{"compound": "monoclinic HfO2", "space_group": "P21/c", "system": "vanadium dopant on a Hf site, net magnetization 0 μB (q = +1), 1 μB (q = 0)", "method": "HSE06 hybrid DFT", "remark": "such values missed their lab check", "relaxation energy (charge +1, from the geometry of charge 0) [eV]": 0.99, "Huang Rhys factor (charge +1, from the geometry of charge 0)": 29, "effective phonon energy (charge +1, along the +1/0 configuration coordinate) [meV]": 28, "relaxation energy (charge 0, from the geometry of charge +1) [eV]": 1.22, "Huang Rhys factor (charge 0, from the geometry of charge +1)": 38, "effective phonon energy (charge 0, along the +1/0 configuration coordinate) [meV]": 27}
{"compound": "beta-Si3N4", "system": "point defect Ge_N, N site, CN = 3 (Si), d_avg = 1.73 Å, M = 0 μB (q = +3), 1 μB (q = +2), metastable at q = +3", "method": "r2SCAN meta-GGA", "remark": "one charge is never the lowest (negative U); one charge would lose its carrier to a band; from an extrapolated curve; such values missed their lab check", "relaxation energy (charge +3, from the geometry of charge +2) [eV]": 0.94}
{"compound": "InGaZnO4", "space_group": "P2/m", "system": "Mg_Zn-V_O, cation-ordered structure, O site coordinated by 3 In + 1 Zn (mean distance 2.12 Å), total magnetic moment 0 μB for q = +2 and 1 μB for q = +1", "method": "HSE06 hybrid DFT", "remark": "one charge is never the lowest (negative U); the pair isn't bound at some charges; such values missed their lab check", "relaxation energy (charge +2, from the geometry of charge +1) [eV]": 1.03, "Huang Rhys factor (charge +2, from the geometry of charge +1)": 48, "effective phonon energy (charge +2, along the +2/+1 configuration coordinate) [meV]": 17, "effective phonon energy (charge +1, along the +2/+1 configuration coordinate) [meV]": 16, "emission width at 0 K (hole capture at charge +1) [eV]": 0.41}
{"compound": "diamond cubic Si", "space_group": "Fd-3m", "system": "vacancy of Si next to interstitial Cl, net spin 1 μB at charge +2 and 0 μB at charge +1", "method": "HSE06 hybrid DFT", "remark": "may be a broken-symmetry spin state; such values missed their lab check", "relaxation energy (charge +2, from the geometry of charge +1) [eV]": 0.09, "Huang Rhys factor (charge +2, from the geometry of charge +1)": 5.1, "effective phonon energy (charge +2, along the +2/+1 configuration coordinate) [meV]": 18, "relaxation energy (charge +1, from the geometry of charge +2) [eV]": 0.07, "Huang Rhys factor (charge +1, from the geometry of charge +2)": 4.2, "effective phonon energy (charge +1, along the +2/+1 configuration coordinate) [meV]": 17}
{"compound": "4H-SiC", "system": "point defect Ti_i, net magnetization 0 μB (q = +4), 1 μB (q = +3)", "method": "HISS", "remark": "an unsure charge correction; such values missed their lab check", "relaxation energy (charge +4, from the geometry of charge +3) [eV]": 0.49, "Huang Rhys factor (charge +4, from the geometry of charge +3)": 9.0, "effective phonon energy (charge +4, along the +4/+3 configuration coordinate) [meV]": 49, "relaxation energy (charge +3, from the geometry of charge +4) [eV]": 0.53, "Huang Rhys factor (charge +3, from the geometry of charge +4)": 9.4, "effective phonon energy (charge +3, along the +4/+3 configuration coordinate) [meV]": 51}
{"compound": "alpha-quartz SiO2", "space_group": "P3221", "system": "Ir on Si's site, net spin 1 μB at charge +2 and 0 μB at charge +1", "method": "DD-r2SCAN", "remark": "such values missed their lab check", "relaxation energy (charge +2, from the geometry of charge +1) [eV]": 1.16, "Huang Rhys factor (charge +2, from the geometry of charge +1)": 42, "effective phonon energy (charge +2, along the +2/+1 configuration coordinate) [meV]": 21, "relaxation energy (charge +1, from the geometry of charge +2) [eV]": 1.29, "Huang Rhys factor (charge +1, from the geometry of charge +2)": 38, "effective phonon energy (charge +1, along the +2/+1 configuration coordinate) [meV]": 27}
{"compound": "beta-Ga2O3", "system": "point defect C_i, net magnetization 0 μB (q = +4), 1 μB (q = +3)", "method": "r2SCAN meta-GGA", "remark": "one charge is never the lowest (negative U); from an extrapolated curve; such values missed their lab check", "relaxation energy (charge +3, from the geometry of charge +4) [eV]": 1.85, "Huang Rhys factor (charge +3, from the geometry of charge +4)": 38}